DFT results

Compound	Symmetry	Functional	Mean Bader basin volume (Mg) [Å³]	Mean Bader basin volume (Ga) [Å³]
Ga$_{2}$Mg	P6/mmm	r2SCAN	6.7	23.7